Task: estimate the DFT-r2SCAN result for Nb3TiCN3 in P3m1, #156 (-0.8% biaxial strain in the (0001) plane).
Answer: relative change in the (0001) interplanar spacing 0.897 %

Task: estimate the HSE06+D3 result for La2SnBr2 in R-3m (+2% biaxial strain in the (0001) plane).
Answer: relative change in the (0001) interplanar spacing -1.836 %

Q: What does DFT-r2SCAN give for Hf4Al3 in P6/mmm (+1.5% biaxial strain in the (0001) plane)?
A: The relative change in the (0001) interplanar spacing is -0.796 %.

Q: What does HSE06+D3 give for WSSe in P3m1, #156 (+0.75% biaxial strain in the (0001) plane)?
A: The relative change in the (0001) interplanar spacing is -0.357 %.

Q: What does DFT-r2SCAN give for BC2V6 in R-3, #148 (+1% biaxial strain in the (0001) plane)?
A: The relative change in the (0001) interplanar spacing is -0.411 %.

Q: What does DFT-HSE06 give for LiAgC2 in P-6m2 (+3% biaxial strain in the (0001) plane)?
A: The relative change in the (0001) interplanar spacing is -0.035 %.

Task: estimate the DFT-r2SCAN result for CeCo3B2 in P6/mmm (+3% biaxial strain in the (0001) plane).
Answer: relative change in the (0001) interplanar spacing -3.323 %

Q: What does DFT-r2SCAN give for Sn3In3Au4Sb2 in R3m, #160 (+0.5% biaxial strain in the (0001) plane)?
A: The relative change in the (0001) interplanar spacing is -0.828 %.

Task: estimate the r2SCAN+D3(BJ) result for SnBiPS6 in R3, #146 (+3% biaxial strain in the (0001) plane).
Answer: relative change in the (0001) interplanar spacing -3.332 %

Task: estimate the DFT-HSE06 result for ordered Sr0.5Ca0.5AgAs0.5P0.5 in P-3m1, #164 (+1.5% biaxial strain in the (0001) plane).
Answer: relative change in the (0001) interplanar spacing -1.050 %

Q: What does DFT-r2SCAN give for Ni2Co2RuSi10 in R3m, #160 (-3.6% biaxial strain in the (0001) plane)?
A: The relative change in the (0001) interplanar spacing is 3.335 %.

Task: estimate the DFT-r2SCAN result for WNb2Hf2C5 in R3m, #160 (-0.8% biaxial strain in the (0001) plane).
Answer: relative change in the (0001) interplanar spacing 0.497 %